Simulation summary

Al4N3As (space group Cm) was studied in WC, where its calculated bandgap energy equals 0.00 eV.